DFT results

aqueous cleavage of the Si-Ge bond of Si(OSiH3)(GeH3)2-GeH3 (a cluster model of SiGe under its native oxide) by water, 3 further explicit waters, in pure water, direct path with no adduct
functional: LC-ωPBE-D3(BJ)/SMD//B3LYP-D4
remark: this method missed its lab check; ωB97M-V's barriers for Ge and SiGe are far above those from measured etch rates
overall free-energy barrier ΔG‡ (25 °C, largest climb from the reactants or any earlier minimum): 94.0 kJ/mol
log10 of the per-bond transition state theory rate in s⁻¹ at 25 °C in pure H2O: -3.7

aqueous cleavage of the Si-Si bond of SiH3-SiH3 (a cluster model of silicon) by water, 3 further explicit waters, in pure water, direct path with no adduct
functional: LC-ωPBE-D3(BJ)/SMD//B3LYP-D4
remark: this method missed its lab check
overall free-energy barrier ΔG‡ (25 °C, largest climb from the reactants or any earlier minimum): 141.9 kJ/mol
log10 of the per-bond transition state theory rate in s⁻¹ at 25 °C in pure H2O: -12.1

Al–N bond cleavage in Al(OH)2(H2O)-NHAl(OH)2(H2O) (a cluster model of AlN) by Cl⁻ in aqueous solution, 3 further explicit waters, etchant at 1 mol/L, a path on which the metal first binds the new group
functional: r2SCAN-D4/SMD//B3LYP-D4
remark: this method missed its lab check; the metal has fewer neighbors than in many solids, so may react far more easily than its film; the metal may hold too few waters; ωB97M-V's barriers on metals are below measured ones; forms with a further bridge, which can be much lower, were left out
overall free-energy barrier ΔG‡ (25 °C, largest climb from the reactants or any earlier minimum): 55.4 kJ/mol
common logarithm of the transition-state theory (TST) rate per bond per second in 1 molar etchant at 25 °C: 3.1

aqueous Si-O scission with HF2⁻ as the etching species (Si(OSiH3)2(OCH3)-OSiH3 cluster for SiO2), 3 further explicit waters, etchant at 1 mol/L, associative path
functional: r2SCAN-D4/SMD//B3LYP-D4
remark: this method missed its lab check
overall free-energy barrier ΔG‡ (25 °C, largest climb from the reactants or any earlier minimum): 56.1 kJ/mol
common logarithm of the transition-state theory (TST) rate per bond per second in 1 molar etchant at 25 °C: 3.0

the aqueous cleavage of the Si-Sn bond of SiF3-SnH3 (a cluster model of SiGeSn) by HF2⁻, 3 further explicit waters, etchant at 1 mol/L, an alternative to the lowest path found, associative path
functional: r2SCAN-D4/SMD//B3LYP-D4
remark: this method missed its lab check; rough, as a constrained structure stands in for a saddle
overall free-energy barrier ΔG‡ (25 °C, largest climb from the reactants or any earlier minimum): 23.2 kJ/mol

cleavage of the Ge–O bond by H2SO4 in water for the Ge(OH)3-OGe(OH)3 cluster model of GeO2, 3 further explicit waters, etchant at 1 mol/L, its parts already together, an alternative to the lowest path found, associative path
functional: r2SCAN-D4/SMD//B3LYP-D4
remark: this method missed its lab check
overall free-energy barrier ΔG‡ (25 °C, largest climb from the reactants or any earlier minimum): 28.3 kJ/mol

HF-induced Si–C bond scission in Si(OSiH3)3–CH3 (low-k OSG cluster model) in water, 3 further explicit waters, etchant at 1 mol/L, direct path with no adduct
functional: PBE0-D3(BJ)/SMD//B3LYP-D4
remark: this method missed its lab check
overall free-energy barrier ΔG‡ (25 °C, largest climb from the reactants or any earlier minimum): 176.0 kJ/mol
common logarithm of the transition-state theory (TST) rate per bond per second in 1 molar etchant at 25 °C: -18.0

oxidation of the Si–Sn linkage in the SiGeSn model compound SiH2(OH)–SnH3 with AcOOH in H2O, 3 further explicit waters, etchant at 1 mol/L, an alternative to the lowest path found, multistep oxidation
functional: ωB97M-V/C-PCM//B3LYP-D4
remark: this method missed its lab check; the vibrations don't confirm a saddle
overall free-energy barrier ΔG‡ (25 °C, largest climb from the reactants or any earlier minimum): 89.8 kJ/mol

ethylenediamine-assisted hydrolysis of the Si–C bond in the low-k organosilicate cluster model Si(OSiH3)3–CH3 in aqueous solution, 3 further explicit waters, etchant at 1 mol/L, associative path
functional: LC-ωPBE-D3(BJ)/SMD//B3LYP-D4
remark: this method missed its lab check
overall free-energy barrier ΔG‡ (25 °C, largest climb from the reactants or any earlier minimum): 160.5 kJ/mol
common logarithm of the transition-state theory (TST) rate per bond per second in 1 molar etchant at 25 °C: -15.3

Si–Si oxidation in Si(SiH3)2(OH)–SiH3 (Si cluster model) by CH3COOOH(aq), 3 further explicit waters, etchant at 1 mol/L, an alternative to the lowest path found, one-step oxidation
functional: r2SCAN-D4/SMD//B3LYP-D4
remark: this method missed its lab check
overall free-energy barrier ΔG‡ (25 °C, largest climb from the reactants or any earlier minimum): 57.5 kJ/mol

cleavage of the Si–C bond in SiF3-CH3, a molecular model of low-k organosilicate glass, by the F⁻ ion in water, no further explicit waters, etchant at 1 mol/L, associative path
functional: ωB97M-V/SMD//B3LYP-D4
remark: this method missed its lab check; rough, as its top isn't a saddle; B3LYP-D4 and ωB97M-V disagree, so the saddle may be misplaced; with so few waters the separated reactants lie too high, so the etchant seems too reactive
overall free-energy barrier ΔG‡ (25 °C, largest climb from the reactants or any earlier minimum): 245.3 kJ/mol
common logarithm of the transition-state theory (TST) rate per bond per second in 1 molar etchant at 25 °C: -30.2
common logarithm of the per-bond second-order rate constant k_2 in L mol⁻¹ s⁻¹ (Eyring theory, 25 °C, infinite dilution): -15.5

aqueous-phase Si–O bond scission in the SiO2 cluster model Si(OSiH3)2F-OSiH3 by HF in the presence of HCl, 3 further explicit waters, etchant at 1 mol/L, its parts already together, associative path
functional: ωB97M-V/SMD//B3LYP-D4
remark: this method missed its lab check
overall free-energy barrier ΔG‡ (25 °C, largest climb from the reactants or any earlier minimum): 60.0 kJ/mol
log10(k_Eyring/s⁻¹) per bond at 25 °C with 1 mol/L pre-associated etchant: 2.3

aqueous Si-N scission with OH⁻ as the etching species (Si(OH)3-NHBH2 cluster for SiBN), 3 further explicit waters, etchant at 1 mol/L, associative path
functional: DLPNO-CCSD(T)/CBS//B3LYP-D4 plus ωB97M-V/SMD solvation
remark: this method missed its lab check; ωB97M-V's Si-N barriers are far below those from measured etch rates
overall free-energy barrier ΔG‡ (25 °C, largest climb from the reactants or any earlier minimum): 68.7 kJ/mol
common logarithm of the transition-state theory (TST) rate per bond per second in 1 molar etchant at 25 °C: 0.8

Si–Ge bond cleavage in SiH2(OH)-Ge(SiH3)3 (a cluster model of SiGe) by F⁻ in aqueous solution, 3 further explicit waters, etchant at 1 mol/L, associative path
functional: PBE0-D3(BJ)/SMD//B3LYP-D4
remark: this method missed its lab check; ωB97M-V's barriers for Ge and SiGe are far above those from measured etch rates
overall free-energy barrier ΔG‡ (25 °C, largest climb from the reactants or any earlier minimum): 48.5 kJ/mol
common logarithm of the transition-state theory (TST) rate per bond per second in 1 molar etchant at 25 °C: 4.3

cleavage of the Si–O bond by NH3 in water for the Si(OH)3-OSiH3 cluster model of SiO2, 3 further explicit waters, etchant at 1 mol/L, associative path
functional: ωB97M-V/C-PCM//B3LYP-D4
remark: this method missed its lab check
overall free-energy barrier ΔG‡ (25 °C, largest climb from the reactants or any earlier minimum): 115.0 kJ/mol
common logarithm of the transition-state theory (TST) rate per bond per second in 1 molar etchant at 25 °C: -7.3

aqueous cleavage of the Si-O bond of Si(OH)3-OAl(OH)3⁻ (a cluster model of a silicate of Al) by HF with H3O⁺, 3 further explicit waters, etchant at 1 mol/L, its parts already together, associative path
functional: ωB97M-V/C-PCM//B3LYP-D4
remark: this method missed its lab check; the metal has fewer neighbors than in many solids, so may react far more easily than its film; the metal may hold too few waters; forms with a further bridge, which can be much lower, were left out
overall free-energy barrier ΔG‡ (25 °C, largest climb from the reactants or any earlier minimum): 61.4 kJ/mol
log10(k_Eyring/s⁻¹) per bond at 25 °C with 1 mol/L pre-associated etchant: 2.0